Computed values

Q: What does HSE06 give for a neutral tantalum-on-copper antisite defect (Ta_Cu) in tetragonal Ta4CuGa (P4/mcc, No. 124) (24-atom supercell, referenced to the pure elements) (remark: doubtful: it includes the strain energy of another functional's geometry)?
A: The energy of formation is 1.50 eV.

Task: estimate the r2SCAN+D3(BJ) result for a neutral S vacancy (site 5 of 9) in Hf3Zr2S9Se (P3m1) (45-atom cell, from the pure elements).
Answer: energy of formation 3.90 eV

Task: estimate the BEEF-vdW result for a neutral barium vacancy defect (Vac_Ba) in orthorhombic BaNi2Ga2 (Cmcm, No. 63) (30-atom supercell, referenced to the pure elements) (remark: doubtful: it includes the strain energy of another functional's geometry).
Answer: energy of formation 2.88 eV

Q: What does HSE06 give for a neutral selenium vacancy defect (Vac_Se) (site 4 of 8) in triclinic Cu4Ga3AlSe8 (P1, No. 1) (32-atom supercell, referenced to the pure elements) (remark: doubtful: it includes the strain energy of another functional's geometry)?
A: The energy of formation is 3.03 eV.

Task: estimate the SevenNet-0 (machine-learned potential) result for a neutral Au vacancy (site 4 of 5) in CrAu12In3 (P4/mmm) (32-atom cell, from the pure elements).
Answer: energy of formation 0.29 eV

Task: estimate the mBEEF result for a neutral hafnium vacancy defect (Vac_Hf) in trigonal HfZrC (P3m1, No. 156) (27-atom supercell, referenced to the pure elements) (remark: doubtful: it includes the strain energy of another functional's geometry).
Answer: energy of formation 4.57 eV

Task: estimate the PBEsol result for a neutral palladium-on-tin antisite defect (Pd_Sn) (site 2 of 2) in tetragonal TiPd12Sn3 (P4/mmm, No. 123) (32-atom supercell, referenced to the pure elements).
Answer: energy of formation 2.09 eV

Q: What does HSE06 give for a neutral palladium vacancy defect (Vac_Pd) in monoclinic La2Pd6BSn (C2/m, No. 12) (30-atom supercell, referenced to the pure elements) (remark: doubtful: it includes the strain energy of another functional's geometry)?
A: The energy of formation is 1.83 eV.